Compound & Case & Functional & Remark & Result \\
\hline
gaseous RhH(chd)⁺ & rearranged, cation of: (1,3-cyclohexadiene)hydridorhodium & ωB97M-V//ωB97X-D3(BJ) & - & ground state multiplicity M 2 \\
gaseous CoCl2(NH2)⁻ & anion of: amidodichlorocobalt & ωB97M-V//ωB97X-D3(BJ) & - & ground state multiplicity M 4 \\
gaseous WCl3 & - & ωB97M-V//PBE0-D3(BJ) & - & electronic ground-state spin multiplicity 4 \\
gaseous W(NH2) & name: amidotungsten & ωB97M-V//ωB97X-D3(BJ) & a ground state's spin is unsure & ground state multiplicity M 4 \\
gaseous CuClBr⁺ & rearranged, cation of: bromochlorocopper & ωB97M-V//ωB97X-D3(BJ) & - & ground state multiplicity M 1 \\
gaseous WOF & - & ωB97M-V//PBE0-D3(BJ) & - & electronic ground-state spin multiplicity 4 \\
gaseous FeCp(NH2) & name: amido(cyclopentadienyl)iron & ωB97M-V//ωB97X-D3(BJ) & - & ground state multiplicity M 5 \\
gaseous TeH⁺ & cation of: tellurium monohydride & ωB97M-V//ωB97X-D3(BJ) & - & ground state multiplicity M 3 \\
gaseous B(CF3)2⁻ & anion of: bis(trifluoromethyl)boron & ωB97M-V//ωB97X-D3(BJ) & a ground state's spin is unsure & ground state multiplicity M 3 \\
gaseous IrCl4⁺ & cation of: iridium tetrachloride & ωB97M-V//ωB97X-D3(BJ) & - & ground state multiplicity M 1 \\
gaseous As(CF3)2⁺ & rearranged, cation of: bis(trifluoromethyl)arsenic & ωB97M-V//ωB97X-D3(BJ) & - & ground state multiplicity M 1 \\
gaseous OsCl4 & name: osmium tetrachloride & ωB97M-V//ωB97X-D3(BJ) & a ground state's spin is unsure & ground state multiplicity M 5 \\